Task: estimate the r²SCAN result for Zn diffusion along the Σ3 (112)[1-10] symmetric tilt grain boundary in fcc Rh (remark: this method missed its lab check).
Answer: activation energy Q for diffusion parallel to [1-10], incl. any defect formation 2.43 eV and activation energy Q for diffusion parallel to [11-1], incl. any defect formation 2.44 eV

Q: What does r²SCAN give for H diffusion along the Σ9 (114)[1-10] symmetric tilt grain boundary in fcc Ir (remark: this method missed its lab check)?
A: The activation energy Q for diffusion parallel to [1-10], incl. any defect formation is 0.12 eV, the activation energy Q for diffusion parallel to [22-1], incl. any defect formation is 1.03 eV, the activation energy in the easiest direction minus the bulk value is -0.18 eV and the Qgb,min − Q_bulk + E_seg is -0.98 eV.

Q: What does GGA-PBEsol give for H diffusion along the Σ7 (321)[-111] symmetric tilt grain boundary in bcc Mo (remark: the same calculation in r2SCAN missed its lab check)?
A: The activation energy Q for diffusion parallel to [-111], incl. any defect formation is 0.19 eV, the activation energy Q for diffusion parallel to [1-45], incl. any defect formation is 1.01 eV, the activation energy in the easiest direction minus the bulk value is 0.02 eV and the Qgb,min − Q_bulk + E_seg is -0.79 eV.

Q: What does RPBE give for Co diffusion along the Σ13 (431)[-111] symmetric tilt grain boundary in fcc Cu (remark: the same calculation in r2SCAN missed its lab check)?
A: The activation energy Q for diffusion parallel to [-111], incl. any defect formation is 1.24 eV and the activation energy Q for diffusion parallel to [2-57], incl. any defect formation is 1.24 eV.

Task: estimate the GGA-PBEsol result for Sc diffusion along the (10-11)[1-210] symmetric tilt grain boundary in hcp Ru (remark: the same calculation in r2SCAN missed its lab check).
Answer: activation energy Q for diffusion parallel to [1-210], incl. any defect formation 3.84 eV, activation energy Q for diffusion parallel to [10-1-2], incl. any defect formation 4.74 eV, activation energy in the easiest direction minus the bulk value -1.24 eV and Qgb,min − Q_bulk + E_seg -1.73 eV

Q: What does GGA-PBEsol give for diffusion of oxygen atoms through the body-centred cubic tungsten lattice (remark: the same calculation in r2SCAN missed its lab check)?
A: The activation enthalpy of diffusion, including any defect formation enthalpy is 0.20 eV.